Compound & Space group & System & measured & Functional & Remark & Total magnetic moment per atom [μB per atom] \\
\hline
1T-MnSe2 & P-3m1, No. 164 & - & MnSe2 (P-3m1): saturation moment per atom = 1.3 μB (monolayer, film, approximate, MBE-grown on GaSe-seeded GaAs) & MS-PBEl & - & 1.0 \\
Co2FePd5 & I4/mmm, No. 139 & - & - & PBEsol+SOC & - & 1.1 \\
Cl6Li2Os & R-3, No. 148 & - & - & rVV10 & - & 0.2 \\
Fe5In & P-3m1, No. 164 & - & - & MS2 & - & 2.1 \\
PrSF & P4/nmm & - & - & PBEsol & - & 0.7 \\
Se2V & P6_3/mmc, No. 194 & cell parameters taken from VS2 & - & r²SCAN-L & - & 0.3 \\
AgMnInS3 & P1 & +2% biaxial strain in the (001) plane & - & HSE06 & - & 0.0 \\
CsKBaMnBr6 & P3m1 & - & - & r2SCAN & - & 0.5 \\
MnRu3Ga2 & P-3m1 & - & - & r2SCAN & - & 0.4 \\
Ag3Ni2 & R-3m, No. 166 & cell parameters taken from Pt2Ag3 & - & HSE06 & - & 0.4 \\
Al3CoGa2Nb3 & P-62m, No. 189 & - & - & r2SCAN & - & 0.2 \\
Pd3TiZn2 & P4/mmm, No. 123 & - & - & optB86b-vdW & - & 0.1 \\
Ruddlesden-Popper MnO4Sr2 & - & - & - & PBEsol & not the ground state & 0.4 \\
As2FeIrRb & I-4m2, No. 119 & - & - & LDA & - & 0.1 \\
Hf2MnPt4V & Cmmm, No. 65 & cell parameters taken from Mo2MnVPt4 & - & LDA & - & 0.3 \\
MoS2Se2V & P3m1, No. 156 & at 2 GPa & - & r2SCAN & - & 0.2 \\
AgBr2Cl2Cu & C2, No. 5 & - & - & OFR2 & not the ground state & 0.0 \\
antiperovskite CEr3In & - & - & - & r2SCAN & not the ground state & 1.8 \\
B2 NiMn & Pm-3m & +1.5% uniaxial strain along [111] & - & WC & - & 2.2 \\
MnIr3 & P4/mmm & +0.75% biaxial strain in the (110) plane & - & WC & not the ground state & 0.0 \\
Ruddlesden-Popper Fe2O6Sr3 & - & [001]–[110] shear strain: +3% & - & PBEsol & not the ground state & 0.8 \\
L12 VNi3 & Pm-3m & - & - & r²SCAN+SOC & - & 0.3 \\
AgCo2Zr2 & Immm, No. 71 & +0.75% (001) biaxial strain & - & AM05 & - & 0.1 \\
Co2PtTi & P4/mmm, No. 123 & - & - & PBEsol & doubtful: the run may have ended in a false, metastable or unconverged electronic or spin state & 0.4 \\